Simulation summary

[DFT-r2SCAN] TiCoRhGe (space group F-43m, cubic): net moment = 0.50 μB per atom
[DFT-r2SCAN] AgPuF6 (space group P-31c, trigonal): energy above hull = 57 meV/atom, cohesive energy = 4.30 eV/atom, density = 5.35 g/cm³, formation energy with spin-orbit coupling = -2.919 eV/atom
[DFT-r2SCAN] Sr2ZnTe2F2 (space group P-4m2, tetragonal): energy above hull = 26 meV/atom, cohesive energy = 4.16 eV/atom, density = 5.27 g/cm³, formation energy with spin-orbit coupling = -2.532 eV/atom
[r2SCAN+rVV10] C13H16F3NO (space group P-1, triclinic): distance to the next valence band = 0.00 eV
[DFT-r2SCAN] Sc6Ga2ON (space group Fm-3m, cubic): plasma frequency = 3.14 eV, rms Fermi velocity = 3.35 ×10⁵ m/s, resistivity times mean free path = 17.6 ×10⁻¹⁶ Ω m²
[r2SCAN+U+rVV10 shifted to the HSE06 gap] MnAl2I2Br6 (space group C2/m, monoclinic): refractive index at 589 nm (along b) = 1.86, refractive index at 589 nm (at 13° from c) = 1.90, refractive index at 589 nm (at 17° from a) = 1.97
[r2SCAN+rVV10] Tl3Sc3HfTe8 (space group R-3m): volume = 32.5 Å³ per atom
[DFT-r2SCAN] K2PbO3 (space group Pnma, orthorhombic): field gradient Vzz (K) = 1.54 ×10²¹ V/m², field gradient's asymmetry (K) = 0.95, quadrupole coupling size (K) = 2.25 MHz, highest NQR line (K) = 1.28 MHz, field gradient Vzz (Pb) = -21.2 ×10²¹ V/m², field gradient's asymmetry (Pb) = 0.24
[DFT-r2SCAN] ordered Hf2In0.5Ga0.5C (space group P-6m2, hexagonal): electrons per atom (filled shells, Hf 5d) = 2.9, band centre from the Fermi level (filled shells, Hf 5d) = -2.78 eV, electrons per atom (filled shells, In 5s) = 1.1, band centre from the Fermi level (filled shells, In 5s) = -5.45 eV, electrons per atom (filled shells, In 5p) = 2.3, band centre from the Fermi level (filled shells, In 5p) = -2.61 eV
[DFT-r2SCAN] RbOH (space group P2_1/m, monoclinic): gap slope with pressure = 162 meV/GPa, computed gap slope with log volume = -3.29 eV, computed least direct gap slope with log volume = -3.51 eV, hydrostatic bulk modulus = 20.3 GPa
[DFT-r2SCAN] Ti2MoAu (space group P4/mmm): colour CIELAB (L*) = 81, colour CIELAB (a*) = -2, colour CIELAB (b*) = 4, colour CIELAB (C*) = 4
[DFT-r2SCAN] Sr2N2F (space group C2/c, monoclinic): energy of formation = -1.68 eV per atom